Simulation summary

crystal & system & functional & remark & result \\
\hline
clean hexagonal La$_2$O$_3$(0001) & ordered monolayer of the sulfonic acid C4H10O3S (R-SO3H → RSO3* + H*, R = butyl, H* on a surface anion), 3.74 × 10¹⁴ molecules/cm², 2 per cell & rev-vdW-DF2 & includes a rearrangement of the surface & N$_{gauche}$ in the tails 0 per cell; average number of bonds to the surface 4 per molecule; avg. bond length, adsorbate O to substrate La 2.83 Å \\
hydroxylated monoclinic ZrO$_2$(-111) with 4.5 bridging OH per nm² & ordered monolayer of the silanetriol C8H20O3Si (O-H* + R-Si(OH)3 → O-Si(OH)2R* + H2O, R = octyl), 2.25 × 10¹⁴ molecules/cm², 1 per cell & rev-vdW-DF2 & the silanes aren't cross-linked; protons moved, so the layer isn't quite the equation's product; includes a rearrangement of the surface & N$_{gauche}$ in the tails 0 per cell; average number of bonds to the surface 2 per molecule; d(Si_mol–O_surf) 1.64 Å; d(O_mol–Zr_surf) 2.21 Å \\
bare GaN(10-10) & ordered monolayer of the alcohol C8H18O (R-OH → RO* + H*, R = octyl, H* on a surface anion), 2.43 molecules per nm², 2 per cell & rev-vdW-DF2 & - & N$_{gauche}$ in the tails 0 per cell; average number of bonds to the surface 1 per molecule; avg. bond length, adsorbate O to substrate Ga 1.83 Å \\
pristine (1-102) face of the α polymorph of Al$_2$O$_3$ & ordered monolayer of the alcohol C4H10O (R-OH → RO* + H*, R = butyl, H* on a surface anion), 2.74 × 10¹⁴ molecules/cm², 2 per cell & rev-vdW-DF2 & protons moved, so the layer isn't quite the equation's product & N$_{gauche}$ in the tails 0 per cell; average number of bonds to the surface 1 per molecule; avg. bond length, adsorbate O to substrate Al 1.87 Å \\
bare (100) surface of MgO & ordered monolayer of the thiol C12H26S (R-SH → RS* + H*, R = dodecyl, H* on a surface anion), 4.55 × 10¹⁴ molecules/cm², 2 per cell & rev-vdW-DF2 & protons moved, so the layer isn't quite the equation's product & N$_{gauche}$ in the tails 0 per cell; average number of bonds to the surface 1.5 per molecule; avg. bond length, adsorbate S to substrate Mg 2.88 Å \\
4H-SiC(0001), with one OH on each top Si atom & ordered monolayer of the aminosilane C15H35NSi (O-H* + R-SiMe2(NMe2) → O-SiMe2R* + HNMe2, R = undecyl), 3.05 molecules per nm², 1 per cell & rev-vdW-DF2 & on the hexagonally stacked one of this polytype's two terraces; the reference surface relaxed to a lower form & N$_{gauche}$ in the tails 1 per cell; average number of bonds to the surface 1 per molecule; d(Si_mol–O_surf) 1.69 Å \\
bare NiAl(110) & ordered monolayer of the sulfonic acid C18H38O3S (R-SO3H → RSO3* + ½ H2, R = octadecyl), 4.33 molecules per nm², 1 per cell & rev-vdW-DF2 & - & N$_{gauche}$ in the tails 0 per cell; average number of bonds to the surface 2 per molecule; avg. bond length, adsorbate O to substrate Al 1.92 Å \\
bare Ni(111) & ordered monolayer of the amine C18H39N (R-NH2 → RNH2*, R = octadecyl), 4.81 molecules per nm², 1 per cell & rev-vdW-DF2 & - & N$_{gauche}$ in the tails 0 per cell; average number of bonds to the surface 1 per molecule; d(N_mol–Ni_surf) 2.04 Å \\
clean Rh(111) & ordered monolayer of the alkyne C14H26 (R-C≡CH → RCC* + ½ H2, R = dodecyl), 4.6 × 10¹⁴ molecules/cm², 2 per cell & rev-vdW-DF2 & - & N$_{gauche}$ in the tails 0 per cell; average number of bonds to the surface 5.5 per molecule; avg. bond length, adsorbate C to substrate Rh 2.12 Å \\
clean Ru(10-10) & ordered monolayer of the phosphonic acid C8H19O3P (R-PO(OH)2 → RPO3H* + ½ H2, R = octyl), 4.36 × 10¹⁴ molecules/cm², 1 per cell & rev-vdW-DF2 & - & N$_{gauche}$ in the tails 0 per cell; average number of bonds to the surface 2 per molecule; avg. bond length, adsorbate O to substrate Ru 2.08 Å \\
clean wurtzite ZnO(10-10) slab & ordered monolayer of the carboxylic acid C9H18O2 (R-COOH → RCOO* + H*, R = octyl, H* on a surface anion), 3.98 × 10¹⁴ molecules/cm², 2 per cell & rev-vdW-DF2 & - & N$_{gauche}$ in the tails 0 per cell; average number of bonds to the surface 1.5 per molecule; avg. bond length, adsorbate O to substrate Zn 1.98 Å \\
clean Al(111) & ordered monolayer of the phosphonic acid C10H6F17O3P (R-PO(OH)2 → RPO3H* + ½ H2, R = 1H,1H,2H,2H-perfluorodecyl), 2.42 × 10¹⁴ molecules/cm², 1 per cell & rev-vdW-DF2 & - & N$_{gauche}$ in the tails 0 per cell; average number of bonds to the surface 2 per molecule; avg. bond length, adsorbate O to substrate Al 1.93 Å \\